clean Si(001)-2×1 treated in a periodic cell of four dimers, reaction SiH4(g) → SiH3* + H* (dissociative adsorption) at the two atoms of one dimer (bare Si and bare Si), 1.18 nm² simulation cell by transition-state theory on RPBE//r2SCAN+rVV10 (remark: r2SCAN+rVV10 missed its lab check on barriers) → log10 r (r in s⁻¹ per free site), from the gas phase at 1 Torr and 400 °C 0.2, log10 r (r in s⁻¹ per free site), from the gas phase at 1 Torr and 600 °C 0.9, log10 r (r in s⁻¹ per free site), from the gas phase at 1 Torr and 800 °C 1.3, log10 r (r in s⁻¹ per free site), from the gas phase at 1 Torr and 1000 °C 1.7
α-cristobalite SiO$_2$(101) surface with 4.9 single silanols/nm², etch step (*O)3SiCl + H2O(g) → (*O)3Si(OH) + HCl(g) (H2O replacing Cl), lateral cell size: 1.63 nm² by transition-state theory on RPBE//r2SCAN+rVV10 (remark: r2SCAN+rVV10 missed its lab check on barriers; a higher saddle may lie on the way) → log₁₀ of the barrier-crossing rate (s⁻¹ per free site) from the gas phase at 25 °C and 1 Torr -13.7, log₁₀ of the barrier-crossing rate (s⁻¹ per free site) from the gas phase at 250 °C and 1 Torr -7.2, log₁₀ of the barrier-crossing rate (s⁻¹ per free site) from the gas phase at 600 °C and 1 Torr -3.6, log10 k (k in s⁻¹, reaction from the adsorbed state, 25 °C) -8.6, log10 k (k in s⁻¹, reaction from the adsorbed state, 250 °C) 0.3, log10 k (k in s⁻¹, reaction from the adsorbed state, 600 °C) 4.9